Calculated properties

N at the O site in amorphous HfO₂ and amorphous SiO₂ between TiN(001) electrodes with 1.7 additional O per nm² (9.2 Å from the electrode's outer plane at interface 2 (with the amorphous SiO2) and 1.6 Å from the boundary between the oxides, in the amorphous SiO2, at a site bonded to 2 Si, 8.6×10¹³ per cm²) was studied in HSE06 (remark: one site in one model; includes a wider rearrangement of the stack; a lone defect's would differ; not checked against measurements), where its formation energy with E_F at the electrode Fermi level, relative to N₂ and O₂ molecules equals 2.06 eV.